DFT results

Q: What does DFT-r2SCAN give for Nb at the Hf position complexed with a Hf vacancy in baddeleyite-type hafnium dioxide (charge -3, atom: O with 1 Nb at 1.85 Å and 1 Hf at 2.02 Å, 1.9 Å from the defect)?
A: The O Bader charge q (ground state) is -1.10 e and the change in O Bader charge relative to the perfect crystal is 0.19 e.